Calculated properties

DFT-HSE06 predicts that the Sb_N defect in β-Si3N4 (space group P63/m, #176) (3-coordinate N site, mean N–Si bond length 1.74 Å, spin-only moments 1 μB (charge -1) and 0 μB (charge -2), charge -2 in a higher-lying local minimum) (remark: it has rearranged away from the named sites; one charge is never the lowest (negative U); such energies were too low in their lab check) has a vertical photoionization energy for electron emission from charge state -2 of 2.81 eV and a vertical transition energy for radiative hole capture, initial charge state -2 of 2.96 eV. rev-vdW-DF2//r2SCAN+rVV10 predicts that the reaction [C4H9S]* + MoCl5 → Cl* + [C4H9S]MoCl4 at a full inhibitor layer of butanethiol (bound by BuSH + OH* → C4H9S* + H2O; 5.6 per nm²), less one molecule per cell, on Cu2O(100) model of the Cu native oxide, with 5.6 bridging OH sites per nm² (slab cell with a surface area of 1.43 nm²) (remark: not checked against measurements) has a ΔE_rxn (separated reactants → separated products) of 0.07 eV. transition-state theory on ωB97M-V//r2SCAN+rVV10 gives HfCl4 adsorbed on a full inhibitor layer of butanethiol (bound by BuSH + OH* → C4H9S* + H2O; 3.0 per nm²), less one molecule per cell, on m-ZrO2(-111) hydroxylated with 4.5 bridging OH nm⁻² (slab cell with a surface area of 1.33 nm²) (remark: not checked against measurements; with estimated vibrations) a molecular desorption activation energy from the local Arrhenius slope at 250 °C of 2.89 eV, a lg(k_des/s⁻¹), molecular desorption, T = 150 °C of -17.2, a lg(k_des/s⁻¹), molecular desorption, T = 250 °C of -10.6 and a lg(k_des/s⁻¹), molecular desorption, T = 350 °C of -6.1. r2SCAN+rVV10 gives a C atom (in C3H9Si; bonded to 3 H and Si; one of 3 alike) of the adsorbed product of the step O-H* + SiMe3Cl → O-SiMe3* + HCl on amorphous SiO2 with 4.1 OH per nm² (coverage 0.69 per nm²) (remark: one small patch, and a learned potential made the glass; the surface is metastable, as it has a lower form; the product may have lower forms) a bond distance R(C–H) of 1.09 Å, a bond distance R(C–Si) of 1.86 Å and a vertical distance above the highest heavy atom of the adsorbate-free surface of 1.7 Å. r2SCAN-D4//ωB97X-D3(BJ) gives the polar dissociation of an isolated MoO2F molecule to MoOF⁺ and O⁻ by electron impact (remark: not checked against measurements) a thermochemical threshold E_th(0 K) of 13.61 eV. r2SCAN + a wind-force scattering model gives the impurity-diffusion jump of one manganese atom into a neighboring tungsten vacancy in W (space group Im-3m, #229) (jump vector (0.5, 0.5, 0.5) in fractional coordinates, jump length 2.74 Å) (remark: this method missed its lab check; its sign is often wrong in transition metals) a K (= Z*_w·ρ, j ∥ jump direction, negative along the electron flow) of -98 uOhm cm. PBE0-D3(BJ)//ωB97X-D3(BJ) predicts that AlCl3 + HCOOH → Al(HCOO)Cl2 + HCl (gas-phase protonolysis) has a reaction enthalpy ΔH_r (298 K) of -49.8 kJ/mol. r2SCAN on PBEsol geometries gives randomly distributed P_Ta substitutional defects in Ta (space group Im-3m, #229) (defect-to-lattice-site ratio 6.0:100) an approximate relative contribution of tantalum to the PDOS at E_F of 100 % and an approximate relative contribution of phosphorus to the PDOS at E_F of 0.0 %.